DFT results

Q: What does DFT-r2SCAN give for a single Cl atom inserted into amorphous W64B20N16 (in one cell, at the highest saddle of the easiest endless path, with nearby atoms W 2.22, W 2.27, W 2.28, W 2.42, W 2.62 Å away, without zero-point energy) (remark: not checked against measurements; a most stable site has a host atom moved to another place, and a lower one may have been missed; for H in metallic glasses such barriers are mostly above the measured ones; a learned potential made the glass)?
A: The activation energy for diffusion Q_d is 4.13 eV.

Task: estimate the RPBE on rescaled r²SCAN geometries result for an extra Cl atom in amorphous Ru80P20 (in one cell, at the highest saddle of the easiest endless path, with nearby atoms Ru 2.25, Ru 2.27, Ru 2.29, Ru 2.37 Å away, without zero-point energy) (remark: not checked against measurements; a site's energy may be too low, if the glass itself settled; a most stable site has a host atom moved to another place, and a lower one may have been missed; for H in metallic glasses such barriers are mostly above the measured ones; a learned potential made the glass).
Answer: activation energy for diffusion Q_d 1.92 eV

Task: estimate the RPBE on rescaled r²SCAN geometries result for a single F atom inserted into amorphous W64B20N16 (one cell, highest-energy saddle of the lowest-barrier percolating path, nearby atoms: B 1.95 Å, W 2.01 Å, W 2.10 Å, ZPE omitted) (remark: not checked against measurements; a site's energy may be too low, if the glass itself settled; a most stable site has a host atom moved to another place, and a lower one may have been missed; one hop may have a higher saddle; for H in metallic glasses such barriers are mostly above the measured ones; a learned potential made the glass).
Answer: activation energy for diffusion Q_d 3.66 eV